Calculated properties

| Crystal | Space group | Case | Theory | Lowest optical phonon at the zone centre (negative if imaginary) [cm⁻¹] |
|---|---|---|---|---|
| LiHfIrSi | No. 216 | - | MACE-MPA-0 (machine-learned potential) | 144.7 |
| C<sub>7</sub>H<sub>12</sub>Cl<sub>6</sub>N<sub>6</sub>O<sub>6</sub> | No. 5 | at 1 GPa | PET-OMat-S+D3(BJ) (machine-learned potential) | 44.13 |
| Ta3Mo5 | R32 | - | MACE-MPA-0 (machine-learned potential) | 78.43 |
| TaWCr<sub>2</sub>C<sub>4</sub> | No. 12 | - | PET-OMat-S (machine-learned potential) | -134.9 |
| Y<sub>5</sub>Pt<sub>4</sub> | No. 12 | - | MACE-MPA-0 (machine-learned potential) | 48.61 |
| CuAg<sub>2</sub>Sn<sub>4</sub> | No. 12 | - | hybrid DFT (HSE06) | 51.41 |
| NiAgRu<sub>6</sub> | No. 10 | - | MACE-MPA-0 (machine-learned potential) | 64.25 |
| Ti4Al3 | P6/mmm | - | hybrid DFT (HSE06) | 154.9 |